[DFT-PBEsol] Ac2HfN2Se2 (space group I4/mmm): elastic constant C13 = 39.91 GPa, elastic constant C33 = 142.1 GPa, elastic constant C44 = 39.57 GPa, median energy of the optical transitions = 5.051 eV, Poisson's ratio (Hill average) = 0.251, longitudinal speed of sound in a polycrystal = 4.451 km/s
[MACE-MPA-0 (machine-learned potential)] Sn2Ni2LaMg (space group P-3m1, #164): shear modulus (Hill average) = 38.81 GPa, Young's modulus (Hill average) = 99.23 GPa, elastic constant C11 = 136.8 GPa, elastic constant C12 = 42.97 GPa, elastic constant C13 = 51.48 GPa, elastic constant C33 = 108.1 GPa
[DFT (r2SCAN)] CdCaGe2As4 (space group P1, #1): hole mass (harmonic mean over directions) = 0.238 m_e
[r2SCAN+rVV10] V4ZrS10 (space group P-3m1), -3% biaxial strain in the (0001) plane: net magnetic moment = 0.26 μB/atom
[optB86b-vdW] Mo3Se4 (space group R-3m, #166), on the lattice of Bi3Se4: computed band gap = 0.00 eV; vs measured: unstrained Mo3Se4 (Chevrel phase, R-3): band gap 0 eV (a metal, no gap)
[vdW-DF-C09] AlInTe2 (space group I4/mcm, #140): computed band gap = 0.00 eV
[r2SCAN+D3(BJ)] C10H12N2O4 (space group P-1, #2): computed smallest direct gap = 4.377 eV
[DFT (r2SCAN)] Pd4PtNi5 (space group C2/m), on the lattice of Fe4PtNi5: density of states within about 0.2 eV of the Fermi level = 1.061 states/eV per atom, spin polarisation near the Fermi level = -73.31 %, largest spin moment on one atom = 0.829 μB
[HSE06+D3(BJ)] VWNb2S8 (space group Pmm2, #25): computed band gap = 0.00 eV
[HSE03] Al3S2 (space group R-3m, #166), on the lattice of Al3Se2: density of states within about 0.2 eV of the Fermi level = 0.164 states/eV per atom
[DFT (LDA)] PdPtGe2Si2 (space group R-3m, #166) (remark: doubtful: it includes the strain energy of another functional's geometry): formation energy = -0.31 eV/atom
[DFT-PBEsol] Sn2PdCo (space group P-3m1, #164) (remark: without LO-TO splitting): highest zone-center phonon frequency = 234 cm-1
[hybrid DFT (HSE06)] Gd2S3-type Y2O3, at 2.5 GPa: computed smallest direct gap = 4.294 eV; vs measured: Y2O3 (cubic, Ia-3) at ambient pressure: band gap 5.6 eV
[DFT (r2SCAN)] Bi2WO6 (space group C2/m), -1% biaxial strain in the (100) plane: longest distance from Bi to its first shell of neighbours = 2.691 Å, strain normal to the (100) plane = 1.084 %
[DFT-PBEsol] ZrPt3O (space group Pm-3m, #221): lowest optical phonon at the zone centre (negative if imaginary) = -84.22 cm⁻¹
[r2SCAN+D3(BJ)] 1T'-TaTe2, -1.5% biaxial strain in the (100) plane: longest distance from Ta to its first shell of neighbours = 2.907 Å, strain normal to the (100) plane = 1.488 %